First-principles data

Calculations on strontium indium zirconium sulfide (Sr2InZrS5) (Cmc2_1, No. 36) with r2SCAN yield a conduction-band effective mass of 0.58 m_0. With r2SCAN, we obtain for lanthanum ruthenium silicide (La2Ru3Si5) (Ibam, No. 72) a Drude plasma energy ħΩ_p of 1.63 eV, an rms band velocity at the Fermi level of 2.74 ×10⁵ m/s, a ρ·λ of 56.1 ×10⁻¹⁶ Ω m², a minimum plasma energy ħω_p of 1.39 eV, a ħω_p (max) of 2.01 eV and a ρλ product along the best axis of 43.3 ×10⁻¹⁶ Ω m². With r2SCAN, we obtain for the Ca-Ir-Pt compound CaIrPt (Imma, No. 74) an average QTAIM charge of Ca of 1.40 e, an average QTAIM charge of Ir of -0.66 e and an average QTAIM charge of Pt of -0.74 e. With r2SCAN, we obtain for the Ba-Ni-Al compound BaNi6Al12 (R-3m, No. 166) a Ba-site V_zz of 6.09 ×10²¹ V/m², a Ba quadrupolar asymmetry parameter η_Q of 0.00, an abs(C_Q) for Ba of 34.7 MHz, a highest nuclear quadrupole resonance frequency of barium of 17.4 MHz, a Ni-site V_zz of -0.80 ×10²¹ V/m² and a Ni quadrupolar asymmetry parameter η_Q of 0.64. With r2SCAN, we obtain for NaAl5Ti2O12 (Pbam) a Na-site V_zz of -1.58 ×10²¹ V/m², a Na quadrupolar asymmetry parameter η_Q of 0.40, an abs(C_Q) for Na of 3.97 MHz, a highest nuclear quadrupole resonance frequency of sodium of 2.04 MHz, a Ti-site V_zz of 1.47 ×10²¹ V/m² and a Ti quadrupolar asymmetry parameter η_Q of 0.13. Calculations on C13H15O4P (P21) with r2SCAN+rVV10 yield a NN H–O separation of 0.99 Å, a NN C–H separation of 1.08 Å, a closest C–C contact distance of 1.37 Å, a NN C–O separation of 1.37 Å and a NN P–O separation of 1.49 Å. Calculations on Zr3Zn2 (P4/mmm) with r2SCAN yield a Drude plasma energy ħΩ_p of 2.73 eV, an rms band velocity at the Fermi level of 3.18 ×10⁵ m/s, a ρ·λ of 22.8 ×10⁻¹⁶ Ω m², a minimum plasma energy ħω_p of 1.26 eV, a ħω_p (max) of 3.22 eV and a ρλ product along the best axis of 16.8 ×10⁻¹⁶ Ω m². With HSE06, we obtain for Rb2Tl2PoO6 (C2/m) a calculated lowest direct bandgap of 3.00 eV, a calculated SOC-corrected band gap of 2.59 eV and a calculated direct band gap with SOC of 2.95 eV.